DFT-PBEsol predicts that monoclinic MgO4SnZn2 (space group P2/m) has a formation energy per atom of -1.4 eV/atom.
SevenNet-0 (machine-learned potential) gives tetragonal Ag2Cu2Ir3 (space group I4mm) a formation energy per atom of 0.2 eV/atom.
DFT-HSE06 gives tetragonal PtRuW2 (space group P4/mmm) a formation energy per atom of -0.2 eV/atom.
DFT (LDA) gives tetragonal Ga2Ir2La (space group P4/nmm) (remark: doubtful: it includes the strain energy of another functional's geometry) a formation energy per atom of -0.7 eV/atom.
DFT (LDA) gives tetragonal Ag2HgMg3 (space group P4/mmm) (remark: doubtful: it includes the strain energy of another functional's geometry) a formation energy per atom of -0.3 eV/atom.
PET-OMAD-S (machine-learned potential) predicts that rhombohedral MgS2Sc (space group R-3m) has a formation energy per atom of -1.7 eV/atom.
DFT-PBEsol predicts that tetragonal Co2P2Ti (space group I4/mmm) has a formation energy per atom of -0.9 eV/atom.
DFT (LDA) predicts that Ti3Ir2PdGaAl2 (space group Amm2) (remark: doubtful: it includes the strain energy of another functional's geometry) has a formation energy per atom of -0.8 eV/atom.
r²SCAN+D4 gives tetragonal CaCsP (space group P4/nmm) a formation energy per atom of -1.0 eV/atom.
DFT-PBEsol gives monoclinic CdMg4S8Zn3 (space group C2) a formation energy per atom of -1.1 eV/atom.
DFT-r2SCAN gives trigonal AlBiInP (space group P3m1) a formation energy per atom of -0.2 eV/atom.
DFT-r2SCAN gives orthorhombic CdPbSnTe3 (space group Imm2) a formation energy per atom of -0.4 eV/atom.
MACE-MPA-0 (machine-learned potential) predicts that rhombohedral O6Sc2SnZn (space group R3) has a formation energy per atom of -2.6 eV/atom.
DFT-HSE06 gives cubic CaF6Ti (space group Fm-3m) (remark: doubtful: it includes the strain energy of another functional's geometry) a formation energy per atom of -3.8 eV/atom.
DFT (LDA) predicts that monoclinic Ag9Cu3Sn4 (space group Pm) (remark: doubtful: it includes the strain energy of another functional's geometry) has a formation energy per atom of 0.0 eV/atom.
DFT-r2SCAN gives orthorhombic Ni5Pt7 (space group Pmm2) (remark: doubtful) a formation energy per atom of -0.1 eV/atom.
PET-MAD-S 1.6 (machine-learned potential) gives CsCuF6 (space group R-3) a formation energy per atom of -1.7 eV/atom.
DFT-r2SCAN predicts that cubic Al3Fe2Ga (space group Fd-3m) has a formation energy per atom of -0.1 eV/atom.
rev-vdW-DF2 predicts that rhombohedral SbScSeTe2 (space group R-3m) has a formation energy per atom of -0.8 eV/atom.
DFT-HSE06 predicts that tetragonal Fe5Ga4Si (space group P4/mmm) (remark: doubtful: it includes the strain energy of another functional's geometry) has a formation energy per atom of 0.3 eV/atom.
MACE-MPA-0 (machine-learned potential) predicts that trigonal Cr6N (space group P-31m) has a formation energy per atom of 0.0 eV/atom.
N12 predicts that hexagonal AgZnZr (space group P-62m) has a formation energy per atom of -0.1 eV/atom.
r²SCAN+rVV10 gives WIr4Ag3 (space group I4/mmm) a formation energy per atom of 0.3 eV/atom.
MS0 predicts that rhombohedral GaS3Sc3Se3 (space group R3) (remark: doubtful: it includes the strain energy of another functional's geometry) has a formation energy per atom of -1.5 eV/atom.